Simulation summary

Q: What does r2SCAN meta-GGA give for CrAlO$_3$ [R-3, #148]?
A: The shear modulus G is 140 GPa and the modulus of elasticity in tension is 353 GPa.